First-principles data

## chalcopyrite AgInSe2 (I-42d)
PET-OMAD-S (machine-learned potential) results
formation energy per atom: -0.37 eV per atom
observed: formation enthalpy = -241.8 kJ/mol

## Hg2MgTe3 (Imm2)
DFT-PBEsol results
cell volume per atom: 34.1 Å3/atom

## ordered AlSb0.5As0.5 (P-4m2)
DFT-PBEsol results
cell volume per atom: 25.9 Å3/atom

## Ag-Ni-Sn compound AgNiSn (P42/mmc)
DFT-r2SCAN results
mass density: 8.705 g/cm³
mean nearest-neighbour (NN) spacing: 2.608 Å
unit-cell edge length a: 4.362 Å
lattice constant c: 5.719 Å
average of the 10 shortest interatomic distances from the Ag site: 2.849 Å